Computed values

| compound | space group | case | theory | nearest-neighbour distance dNN of Fe (neighbour: O), charge +1 [angstrom] | off-center displacement of Fe (charge state +1) [angstrom] | nearest-neighbour distance dNN of Fe (neighbour: O), charge 0 [angstrom] | off-center displacement of Fe (charge state 0) [angstrom] | nearest-neighbour distance dNN of Fe (neighbour: O), charge -2 [angstrom] | off-center displacement of Fe (charge state -2) [angstrom] |
|---|---|---|---|---|---|---|---|---|---|
| ferroelectric LiTaO3 | R3c | substitutional Fe impurity at the Ta site | r2SCAN | 1.77 | 0.14 | 1.78 | 0.02 | 1.94 | 0.04 |